Simulation summary

Compound  Symmetry  System  Theory  Remark  Activation barrier for capture of an electron at charge +3, Marcus model [eV]  Height of the crossing point above the initial-state minimum in the configuration coordinate diagram, hole capture at q = +2 [eV]  Nonradiative hole capture barrier in the Marcus approximation, charge state +2 before capture [eV]
wurtzite ZnO  P6₃mc, No. 186  technetium-on-zinc substitution, spin magnetic moments of 2 and 1 μB in charge states +3 and +2, respectively  DFT-HSE06  the spin is unsure; such barriers missed their lab check, and real ones can be far lower  0.04  0.08  0.06